Computed values

We ran LAK on r²SCAN geometries on an O atom (bonded to 1 In and 2 Ga; to 3 Ga without the defect; 3.60 Å from the defect) at interstitial H (charge -1; as a hydroxyl; nearest metals Ga at 2.5 Å, Zn at 2.6 Å, Ga at 2.6 Å, In at 2.8 Å and Ga at 3.0 Å) in InGaZnO4 quenched into the amorphous state at 270 K ps⁻¹ (remark: such values missed their lab check; a learned potential made the glass; metals trap two of the electrons, and in HSE06 such forms are almost never as stable as charge +1; includes a lasting rearrangement of the glass) and found that its quadrupole coupling C_Q of ¹⁷O is 4.63 MHz.